## A-lanthana, Sc incorporated on the La sublattice, charge -1, spin 1/2, about Cs symmetry, nucleus: La with 7 O at 2.36 to 2.87 Å, 3.8 Å from the atom with the most spin, mean of 2 alike
PBEsol on HSE06 geometries results
remark: hardly checked against measurements for such a metal; the cell is far too small for this state; the orbital term is left out, and may be large; the isotropic part lacks core polarization
¹³⁹La isotropic hyperfine coupling constant: -0.83 MHz
lanthanum-139 axial hyperfine parameter b (with A∥ = a + 2b): 3.79 MHz